First-principles data

Compound	Space group	System	Functional	Remark	Result
MoSTe	Imm2	sheet, 1 layer	r²SCAN+rVV10	-	cleaving energy 0.34 J m-2
Rb2MgMnF6	P4/mmm	neutral rubidium self-interstitial (Rb_i), 30-atom simulation cell	DFT (PBEsol)	not the ground state	net spin magnetisation per cell 14.09 Bohr magnetons; maximum site-projected spin moment 4.223 Bohr magnetons
InGaAl2S6	R3	-	DFT-LDA	-	harmonic mean of the directional hole effective masses 0.617 m₀; polycrystalline shear modulus in the Voigt-Reuss-Hill approximation 44.79 GPa; polycrystalline Young's modulus (Hill) 116.6 GPa; maximum zone-centre vibrational frequency of the computational cell 389.2 cm⁻¹; mixing enthalpy with respect to R3c InAlS3 and R3c GaAlS3 4.701 meV/atom; Poisson's ratio (Voigt–Reuss–Hill average) 0.302
Ca3Ga2Ge4	C2/m	-	optPBE-vdW	doubtful: it includes the strain energy of another functional's geometry	enthalpy of formation -0.51 eV atom⁻¹
Ba2PdPH	P21/m	-	PET-MAD-S 1.6 (machine-learned potential)	-	volume 25.3 Å3/atom
Sb2AsS2	C2/m	ultrathin sheet, number of layers: 1	HSE06+D3	-	calculated minimum vertical band gap 1.796 eV
ordered Ba0.5Ca1.5Ge(110) slab	Pmc21	8.6 Å thin film	r2SCAN meta-GGA	-	ionisation energy 2.41 eV
Ba2CaMoO6(010) slab	C2/m	11.7 Å thin film	r2SCAN meta-GGA	-	calculated minimum vertical band gap 2.532 eV